DFT results

Q: What does r2SCAN meta-GGA give for Sr2Cu3Ga5 [Ibam]?
A: The N_4d(E$_F$) of Sr in states/(eV·Sr atom) is 0.43, the N_3d(E$_F$) of Cu in states/(eV·Cu atom) is 0.10, the N_4s(E$_F$) of Ga in states/(eV·Ga atom) is 0.043 and the N_4p(E$_F$) of Ga in states/(eV·Ga atom) is 0.41.

Q: What does r2SCAN meta-GGA give for CuNaSe$_3$ [C2/c]?
A: The nearest-neighbour Cu–Se distance is 2.42 Å and the nearest-neighbour Na–Cu distance is 3.01 Å.

Task: estimate the r2SCAN meta-GGA result for Sm$_2$Si$_2$O$_7$ [P2$_1$/c].
Answer: ⟨V$_{Bader}$⟩(Sm) 14.9 Å³, ⟨V$_{Bader}$⟩(Si) 2.7 Å³ and ⟨V$_{Bader}$⟩(O) 13.8 Å³

Task: estimate the r2SCAN+rVV10 shifted to the HSE06 gap result for C$_9$H$_8$N$_3$O$_5$SV [P2$_1$/m].
Answer: refractive index in the long-wavelength limit 2.36, clamped-ion dielectric permittivity ε(∞) 5.58, static electronic birefringence 1.368, Δn at 589 nm 1.729, direct absorption onset at α = 1 μm⁻¹ 1.41 eV and computed absorption threshold measured from the band-gap energy 0.00 eV